Formula  System  Functional  Remark  Result
(101)-oriented alpha-cristobalite SiO2 with 4.9 Q3 Si-OH surface sites per nm²  band of the C-H stretch of CH3 bonded to Mo (one mode per cell) at the reacting site after the step O-MoCl4* + AlMe3 → O-MoMeCl3* + AlMe2Cl (earlier: MoCl5 binds at O-H and loses Cl as HCl), 1.6 nm² cell  DFT-PBEsol  such values missed their lab check in r2SCAN+rVV10; the product may have lower forms  harmonic wavenumber 3029 cm^-1
β-Si3N4(0001) with surface densities of 6.0 nm⁻² for NH2 and 6.0 nm⁻² for NH  band of the bend of NH bonded to two Si (2 modes per cell) at the reacting site before the step N-H* + B2H6 → N-B2H5* + H2, 1.5 nm² cell  r2SCAN+rVV10  such values missed their lab check in r2SCAN+rVV10  harmonic vibrational frequency (intensity-weighted average) 1210 cm^-1; harmonic freq. (deuterated, H → D) 1015 cm^-1